regular Si-Si bond with added H and F near the interface of SiO2 on Si(001) (model 3), located in Si, interface 1 at a distance of 1.6 Å
functional: DFT-HSE06
remark: one site in one model; its depth differs with its charge; not checked against measurements
ΔE$_{pass}$ vs. H$_{2}$ and F$_{2}$ molecules, Fermi level at the Si midgap (exothermic < 0): -3.66 eV
passivation reaction energy (negative if exothermic) from HF (Fermi level at mid-gap of Si): -0.76 eV